We ran RPA on r²SCAN's orbitals on interstitial K in amorphous Al$_{3}$O$_{3}$N (in charge state +1, mean value across supercells) (remark: not checked against measurements; a learned potential made the glass; a lower path may be missing; the glass settles at the lowest site, which raises the barrier; from 1 of 2 cells) and found that its change from r2SCAN in the barrier to migrate 10 Å from its lowest site is 0.01 eV. We ran LAK with a full core hole on r²SCAN geometries on an O atom (of a hydroxyl; neighbours In at 2.17 Å (which has 6 O), In at 2.19 Å (6 O), In at 2.24 Å (6 O); H at 1.013 Å; 1.01 Å from the defect) at interstitial H (charge +1; as a hydroxyl; nearest metals In at 2.4 Å, In at 2.6 Å, In at 2.7 Å, In at 2.7 Å and Ga at 2.9 Å) in amorphous In-Ga-O with In:Ga = 2:1 (remark: such values missed their lab check; a learned potential made the glass) and found that its shift of the onset of the O K-edge absorption (relative to the same atom without the defect) is 2.13 eV and its shift of the centroid of the O K-edge absorption (relative to the same atom without the defect) is 1.12 eV. We ran LC-ωPBE-D3(BJ)/SMD//B3LYP-D4 on the aqueous reaction Si(OH)2(OSiH3)(CH2CH2CH2NH2) + H3PO4 → Si(OH)2(OP(O)(OH)2)(CH2CH2CH2NH2) + SiH3(OH) (1 molar in pure water, molecules treated as undissociated, explicit solvent omitted) (remark: checked against only a few measurements) and found that its Gibbs energy of reaction at 25 °C is -50.6 kJ/mol. When gas-phase VOCl$_{3}$ + HN(CH$_{3}$)$_{2}$ ⟶ VO(N(CH$_{3}$)$_{2}$)Cl$_{2}$ + HCl is calculated with PBE0-D3(BJ)//ωB97X-D3(BJ) (remark: the same calculation in ωB97M-V missed its lab check on activation energies), the activation enthalpy at 298 K (from separated reactants, singlet path) is 24.7 kJ/mol. We ran hybrid DFT (HSE06) on Ti$_{\mathrm{Y}}$ in cubic Y$_{2}$O$_{3}$ (at the Y site with 6 O neighbors (average distance 2.28 Å), spin moment 1 μB in the 0 charge state and 2 μB in the -1 charge state) and found that its transition level above valence band (0/-1) is 5.24 eV and its transition level below conduction band (0/-1) is 0.42 eV. When gaseous V(NHMe)4⁻ (anion of: tetrakis(methylamido)vanadium) is calculated with ωB97M-V//ωB97X-D3(BJ), the ground-state spin multiplicity is 3. We ran LAK on r²SCAN geometries on a Ga atom (bonded to 4 O at 1.83 to 1.88 Å) (the higher in coupling of 2 such) in amorphous In-Ga-O with In:Ga = 1:5 (quenched, defect-free, sample ID 5) (remark: such values missed their lab check; a learned potential made the glass) and found that its quadrupole coupling C_Q of ⁷¹Ga is -10.9 MHz. When an O atom (bonded to 2 In and 1 Ga; 2.33 Å from the defect) at interstitial H (charge +1; as a hydroxyl; nearest metals Ga at 2.5 Å, In at 2.6 Å, In at 2.8 Å, In at 2.8 Å and In at 3.1 Å) in In-Ga-Zn oxide (amorphous, 2:3:1 metal atomic ratio) is calculated with DFT (r2SCAN) (remark: such values missed their lab check; a learned potential made the glass), the quadrupole coupling C_Q of ¹⁷O is 5.04 MHz and the field-gradient asymmetry η is 0.11. When gaseous S(NHMe)(NEtMe) (name: (ethylmethylamido)(methylamido)sulfur) is calculated with binary-encounter-Bethe (BEB) theory on Hartree-Fock orbitals with an ωB97M-V threshold (remark: not checked against measurements), the total electron-impact ionization cross section at 10 eV is 0.401 Å², the total electron-impact ionization cross section at 12 eV is 1.19 Å², the total electron-impact ionization cross section at 15 eV is 2.73 Å², the total electron-impact ionization cross section at 20 eV is 6.56 Å², the total electron-impact ionization cross section at 30 eV is 12.5 Å² and the total electron-impact ionization cross section at 50 eV is 17.6 Å². We ran rev-vdW-DF2 on an ordered monolayer of the phosphonic acid C18H39O3P (R-PO(OH)2 → RPO3H* + ½ H2, R = octadecyl) on bare Al(111) (3.63 molecules per nm², 1 per cell) and found that its number of gauche bonds in the tails is 0 per cell, its mean number of bonds to the surface is 2 per molecule and its mean bond length from the molecule's O to the surface's Al is 1.95 Å. We ran hybrid DFT (HSE06) on the N$_{\mathrm{O}}$-Si$_{\mathrm{Zr}}$ complex in monoclinic ZrO$_{2}$ (No. 14) (charge +2, spin 1/2, on the O site with 3 Zr at a mean 2.09 Å, about C1 symmetry, nucleus: Zr with 6 O at 2.05 to 2.28 Å and 1 N at 2.24 Å, 2.24 Å from the atom with the most spin) and found that its quadrupole coupling eQVzz/h of ⁹¹Zr is 29.3 MHz, its field-gradient asymmetry η is 0.76, its net spin on the atom (in its Voronoi cell) is -0.010 electrons, its net s spin on the atom (in its PAW sphere) is -0.002 electrons, its net p spin on the atom (in its PAW sphere) is -0.001 electrons and its net d spin on the atom (in its PAW sphere) is -0.008 electrons. When the band of the O-H stretch of hydrogen-bonded OH bonded to Hf and Si (the lower in wavenumber of 2 such; one mode per cell) at the reacting site after the step O-H* + Hf(NMe2)4 → O-Hf(NMe2)3* + HNMe2 on OH/4H-SiC(0001) (1 ML, Si on-top sites) (cell covering 1.0 square nanometres) is calculated with r²SCAN+rVV10 (remark: not checked against measurements; an idealized termination; the product may have lower forms), the infrared intensity (per cell, field normal to the surface) is 0.9 km/mol. When SiCl$_{4}$(ads) → SiCl$_{3}$(ads) + Cl(ads) on Mo$_{3}$Si(110) (Si termination, I precoverage 5.9 nm⁻²) (1.35 nm² of surface per periodic cell) is calculated with rev-vdW-DF2 (remark: the layer rearranges into a higher form than its reference, and a lower one may exist; DFT didn't follow the whole path), the Cl-Si distance in the transition state (breaking bond) is 2.19 Å, the magnitude of the transition state's imaginary frequency (rigid slab) is 99 cm-1, the net Bader charge on the adsorbate in the transition state is -0.50 e and the zero-point correction to the forward barrier is -0.02 eV. We ran binary-encounter-Bethe (BEB) theory on G0W0 levels//ωB97X-D3(BJ) on gaseous Se(SiMe3) (name: (trimethylsilyl)selenium) (remark: not checked against measurements) and found that its total electron-impact ionization cross section at 10 eV is 0.277 Å², its total electron-impact ionization cross section at 12 eV is 1.27 Å², its total electron-impact ionization cross section at 15 eV is 3.42 Å², its total electron-impact ionization cross section at 20 eV is 7.78 Å², its total electron-impact ionization cross section at 30 eV is 13.5 Å² and its total electron-impact ionization cross section at 50 eV is 17.3 Å². We ran ωB97M-V/SMD//B3LYP-D4 on aqueous-phase scission of the indium–phosphorus bond in In(OH)$_{2}$(H$_{2}$O)-PH$_{2}$ (a molecular model for InP) by HCl (explicit solvation by 3 extra waters, 1 molar etchant in preassociated form, bond from metal to entering group formed first) (remark: this method missed its lab check; includes the metal's uptake of water; the metal may hold too few waters) and found that its electronic energy of the first transition state relative to the separated reactants (In-Cl forms and In-O breaks) is -104.0 kJ/mol. When an O atom (bonded to 2 Ga and 1 Zn; 2.90 Å from the defect) at interstitial H (charge -1; as H on metal; nearest metals Ga at 1.6 Å, Ga at 2.5 Å, Zn at 2.7 Å, Ga at 2.8 Å and Zn at 3.0 Å) in amorphous Ga-Zn-O with Ga:Zn = 1:1 is calculated with HSE06 on r²SCAN geometries (remark: such values missed their lab check; a learned potential made the glass; usually not the lowest form at this charge; includes a lasting rearrangement of the glass), the quadrupole coupling C_Q of ¹⁷O is 5.28 MHz. When P trapped at a vacancy in Pt (Fm-3m) (vacancies in equilibrium, under 1 bar each of PH3 and H2, if no compound forms) is calculated with PBEsol on rescaled r²SCAN geometries (remark: not checked against measurements; run without spin, though r2SCAN would give the crystal moments; beyond the dilute limit, so only a formal value), the log10 of the solubility in P atoms per host atom (100 °C) is 4.6, the log10 of the solubility in P atoms per host atom (400 °C) is 3.5 and the log10 of the solubility in P atoms per host atom (800 °C) is 3.1. When La$_{\mathrm{Si}}$ in Ti$_{5}$Si$_{3}$ (No. 193) (chemical potentials bounded by the elemental phases or spontaneous vacancy formation, competing compounds not considered) is calculated with optB86b-vdW on r²SCAN geometries (remark: not checked against measurements), the solution energy (Ti-rich, La from bulk La) is 3.12 eV and the solution energy (Si-rich, La from bulk La) is 5.19 eV. When the gas-phase reaction Ir(hfac)(CO)$_{2}$ + HCl → IrCl(CO)$_{2}$ + Hhfac (Hhfac: hexafluoroacetylacetone (enol), hfac: hexafluoroacetylacetonate) is calculated with PBE0-D3(BJ)//ωB97X-D3(BJ) (remark: the same calculation in ωB97M-V missed its lab check on transition metals' reaction enthalpies), the reaction enthalpy at 298 K is 79.4 kJ/mol. We ran ωB97M-V/SMD//B3LYP-D4 on the Si–H bond of SiH(GeH$_{3}$)$_{2}$–H, a SiGe cluster model, cleaved by F⁻ with NH$_{4}$⁺ in water (microsolvated by 3 additional H2O, c(preassociated etchant) = 1 mol/L, associative path) (remark: this method missed its lab check; the change with temperature is unreliable) and found that its Gibbs energy barrier at 80 °C (largest rise from the reactants or any minimum reached first) is 107.6 kJ/mol and its log10 of the Eyring rate per bond in s⁻¹ (80 °C, 1 mol/L of preassociated etchant) is -3.1. When an In atom (with a share of the trapped electrons; neighbours O at 2.18, 2.21, 2.23 and 2.32 Å; nearest metal In at 3.19 Å; 1.69 Å from the defect) at an O vacancy (charge 0; the missing O was bonded to 3 In; nearest metals In at 1.7 Å, In at 2.0 Å, In at 2.3 Å, Ga at 3.0 Å and Ga at 3.5 Å) in In-Ga-Zn oxide (amorphous, 3:2:1 metal atomic ratio) is calculated with DFT (r2SCAN) (remark: such values missed their lab check, which had only other elements; a learned potential made the glass), the quadrupole coupling C_Q of ¹¹⁵In is -107 MHz and the field-gradient asymmetry η is 0.38. We ran ωB97M-V/SMD//B3LYP-D4 with no outer waters on aqueous-phase [Ge(C$_{2}$O$_{4}$)$_{2}$(OH)(H$_{2}$O)]− (octahedral, singlet, ligand bound by 4 carboxyl O; ligand, in any protonation state: oxalate) and found that its lowest Wiberg bond order from Ge to the ligand's carboxyl O is 0.48, its highest Wiberg bond order from Ge to the ligand's carboxyl O is 0.51, its Wiberg bond order from Ge to hydroxide is 0.72 and its Wiberg bond order from Ge to water is 0.38. When the Ge$_{\mathrm{Si}}$-Na$_{\mathrm{i}}$ complex in quartz (SiO$_{2}$) (No. 154) (net spin moment: 0 μB for charge +1, 1 μB for charge 0, metastable defect configuration for charge +1) is calculated with HISS (remark: one charge is never the lowest (negative U); such values missed their lab check), the relaxation energy (charge +1, from the geometry of charge 0) is 3.13 eV. When Ru$_{\mathrm{Al}}$ in InAl$_{3}$As$_{4}$ (No. 215) (ordered alloy) is calculated with DFT (r2SCAN) (remark: this charge state isn't settled), the Bader charge of the Ru atom (defect charge -1) is 0.14 e. We ran r²SCAN+rVV10 on a SnS-type SnGeSeTe monolayer in which Ge and Te sit on the upper side and Sn and Se on the lower side (relaxed from a polar initial structure) (remark: not checked against measurements) and found that its effective charge of a metal atom over its polar displacement is 5.7 e. We ran PBE0-D4//rev-vdW-DF2 on solid C18H45B3N6 (SMILES CC(C)N(B1NB(N(C(C)C)C(C)C)NB(N(C(C)C)C(C)C)N1)C(C)C) (molecular crystal, space group Cc, 2 formula units per primitive cell) (remark: the same calculation in rev-vdW-DF2 missed its lab check on differences between like compounds) and found that its static sublimation energy (no vibrations) is 113.5 kJ/mol, its sublimation enthalpy at 298 K is 111.2 kJ/mol and its D4 dispersion part of the static sublimation energy is 135.4 kJ/mol. When the reaction Rh(CH2CHCHCH2)* + O* → Rh* + CH2CHCH(CH2)O* on Rh(100) is calculated with harmonic transition-state theory on optB88-vdW//rev-vdW-DF2 (remark: the same calculation in rev-vdW-DF2 missed its lab check on barriers; an earlier saddle may be higher), the log10 of the forward rate constant in s⁻¹ (200 °C, per site at unit coverages) is -6.6, the log10 of the forward rate constant in s⁻¹ (300 °C, per site at unit coverages) is -3.3, the log10 of the forward rate constant in s⁻¹ (400 °C, per site at unit coverages) is -1.0 and the log10 of the backward rate constant in s⁻¹ (300 °C, per site at unit coverages) is 3.9. We ran r²SCAN+rVV10 on one S atom on suspended h-BN monolayer with 6 O atoms substituted at the rim of a four-atom vacancy made of one N and its three neighbours (atom at the site where it lands) and found that its net spin moment is 2 μB. When the nitrogen-vacancy–chlorine complex near the interface of SiO$_{2}$-capped polar GaN (in the GaN, 1.3 Å away from interface 1 with SiO$_{2}$, gallium face (0001)) is calculated with HISS (remark: one site in one model; the defect moves or rebonds away from this site; includes a wider rearrangement of the stack; a lower state of another sort isn't counted; its rebonding leaves an atom further out short of a bond; not checked against measurements), the passivation reaction energy (negative if exothermic) exchanging atoms with Cl2 molecules (Fermi level at mid-gap of GaN) is -1.01 eV and the passivation reaction energy (negative if exothermic) from HCl, releasing 1/2 H2 (Fermi level at mid-gap of GaN) is 0.01 eV. When Sc/H co-substituted polar orthorhombic HfO$_{2}$, Sc at 3.12% of the cation sublattice and H at 1.56% of the anion sublattice (fully relaxed Hf$_{31}$ScO$_{63}$H supercell, one special quasi-random structure) is calculated with r²SCAN+rVV10, the mean bond length of H is 2.174 Å. When fluorine transfer to the surface (WOF$_{4}$* → WOF$_{3}$* + F*) on tetragonal WSi$_{2}$(112) with Si termination and an initial Si adatom density of 14.5 nm⁻² (1.24 nm² of surface per periodic cell) is calculated with optB88-vdW//rev-vdW-DF2 (remark: the same calculation in rev-vdW-DF2 missed its lab check on clean surfaces' barriers; an adsorbed state may be short-lived; the search may have missed a lower arrangement of the layer), the activation barrier from the adsorbed reactant is 0.35 eV. We ran optB86b-vdW on r²SCAN geometries on interstitial Mg in ZrB2 (P6/mmm) (remark: not checked against measurements; may not be converged with the cell's size; it pushes an atom of B off its site) and found that its solution energy (against bulk Mg) is 9.96 eV.